First-principles data

| Formula | Space group | Case | Theory | Remark | E_f [eV/atom] |
|---|---|---|---|---|---|
| Ti4GaC2Se | P-6m2, no. 187 | - | DFT-r2SCAN | - | -1.05 |
| ordered Cd0.4Zn0.6S0.2Te0.8 | R3m, no. 160 | - | DFT-HSE06 | - | -0.59 |
| YGa5AlN7 | R3m, no. 160 | - | SevenNet-l3i5 (machine-learned potential) | - | -0.35 |
| La3Ni2C6 | I4/mmm, no. 139 | - | DFT (LDA) | doubtful: it includes the strain energy of another functional's geometry | 0.81 |
| Y3InN | Pm-3m | - | SevenNet-l3i5 (machine-learned potential) | - | -1.04 |
| BaCaZnP2 | Cmc2_1, no. 36 | - | SG4 | - | -0.97 |
| Pb3Si13 | R3m, no. 160 | - | vdW-DF | doubtful: it includes the strain energy of another functional's geometry | 0.31 |
| Tl2PdS2 | Cmc2_1, no. 36 | - | DFT-r2SCAN | - | -0.43 |
| Zn2In2GaGe | P-1 | P-1 order with 67% unlike pairs | DFT (LDA) | doubtful: it includes the strain energy of another functional's geometry | 0.10 |
| Hg3Cd3SSe5 | P3m1 | - | DFT-PBEsol | - | -0.37 |
| LiAg2 | Fd-3m | - | DFT (LDA) | - | -0.07 |
| Ge2C3 | Imma | - | r2SCAN+D3(BJ) | - | 0.62 |